| formula | symmetry | case | functional | remark | result |
|---|---|---|---|---|---|
| 3C-silicon carbide | F4̄3m | Al at the Si position adjacent to B at the Si position, 3C polytype, charge 0, Cs symmetry | RPBE at r²SCAN's lattice | - | average B–C bond length over 3 bonds to the defect B 1.665 Å |
| pair of neutral Ne and Ir atoms in vacuum | - | lowest electronic state found | scalar-relativistic r²SCAN | - | highest occupied molecular orbital energy at a separation of 2 Å -5.28 eV; highest occupied molecular orbital energy at a separation of 2.2 Å -5.23 eV; highest occupied molecular orbital energy at a separation of 2.4 Å -5.22 eV; highest occupied molecular orbital energy at a separation of 2.6 Å -5.21 eV; highest occupied molecular orbital energy at a separation of 2.8 Å -5.21 eV |
| ZnEt2 adsorbed on hydroxylated β-Ga2O3(010), with 5.8 terminal OH and 5.8 bridging OH per nm² | - | coverage 0.73 per nm², intact | r²SCAN+rVV10 | not checked against measurements | adsorbate binding energy E_b (more negative = stronger binding) -1.01 eV |
| Hf(NH₂)Cl₂* → HfCl₂* + NH₂* on Hf/N-terminated HfN(100) | - | - | harmonic transition-state theory on r²SCAN+rVV10//rev-vdW-DF2 | the same calculation in rev-vdW-DF2 missed its lab check on barriers | decadic logarithm of the forward rate coefficient in s⁻¹ at 200 °C 2.0; decadic logarithm of the forward rate coefficient in s⁻¹ at 300 °C 3.9; decadic logarithm of the forward rate coefficient in s⁻¹ at 400 °C 5.2 |
| gas-phase dissociative electron attachment e⁻ + Ga(CH2Ph)Cl2 → Ga(CH2Ph)Cl⁻ + Cl | - | - | r²SCAN-D4//ωB97X-D3(BJ) | not checked against measurements | thermodynamic energy threshold E_thr at 0 K 2.08 eV |
| otherwise adsorbate-free Si₀.₅Ge₀.₅(001) 2×1 surface, epitaxially strained to Si (−2.0%) | - | reaction Cl* + H* → HCl(g) (recombinative desorption) at neighbouring atoms of two dimers in one row (Si-Cl and Si-H), 2.36 nm² cell | rev-vdW-DF2//r²SCAN+rVV10 | r2SCAN+rVV10 missed its lab check on barriers; one random arrangement of the alloy; the saddle may be that of another motion | E_act 2.10 eV; E_b,rev referenced to the adsorbed products 0.09 eV; overall reaction barrier, maximum energy rise from any state to a subsequent state, including product desorption 2.38 eV |
| CHCC* → CH* + C2* on Si-terminated TaSi₂(101̄2) | - | - | harmonic transition-state theory on r²SCAN+rVV10//rev-vdW-DF2 | the same calculation in rev-vdW-DF2 missed its lab check on barriers | log10 k_b (s⁻¹ per site, unit coverages) at 300 °C 4.2 |
| alpha-aluminum oxide | - | Si at the Al position adjacent to interstitial H, charge -1, C3 symmetry, atom: the defect's Si, with 1 H and 3 O as neighbours | r²SCAN | - | maximum eigenvalue of the atom's 3×3 on-site Hessian block (all other atoms frozen) 33.5 eV/Å²; self-force constant along the middle principal axis with the rest of the lattice frozen 20.6 eV/Å²; self-force constant along the softest principal axis with the rest of the lattice frozen 20.5 eV/Å² |
| CHNH* → CNH* + H* on Ru(101̄5) | - | - | harmonic transition-state theory on RPBE//rev-vdW-DF2 | - | decadic logarithm of the forward rate coefficient in s⁻¹ at 200 °C 12.7; decadic logarithm of the forward rate coefficient in s⁻¹ at 300 °C 12.8; decadic logarithm of the forward rate coefficient in s⁻¹ at 400 °C 12.9; log10 k_b (s⁻¹ per site, unit coverages) at 300 °C 6.3 |
| orthorhombic hafnia | Pca2₁ | Mg at the Hf position adjacent to Si at the Hf position, in its lowest form at each charge | r²SCAN | not checked against measurements | lowest of the three principal elastic dipole components, charge -2, Fermi level pinned to the VBM (positive = lattice dilation) -10.2 eV; intermediate principal value of the elastic dipole tensor (positive = expansive) for charge state -2, Fermi level at the VBM -4.5 eV; largest elastic dipole eigenvalue at charge -2, Fermi energy at the valence-band maximum (positive if the lattice expands) 6.0 eV |
| 2H-WS₂ (space group P63/mmc) with Br replacing 1.56% of the S atoms (5.7×10²⁰ cm⁻³) | - | bulk layered crystal, periodic array of neutral dopants, at the undoped r2SCAN+rVV10 lattice, no spin-orbit coupling | TASK on r²SCAN+rVV10 geometries | not checked against measurements | calculated E_g (undoped host) 1.374 eV |
| tetragonal titanium trialuminide | I4/mmm | La at the Al position, the lowest of the inequivalent sites | PBEsol on r²SCAN geometries | not checked against measurements | heat of solution of lanthanum (references: bulk La and bulk Al) 2.20 eV |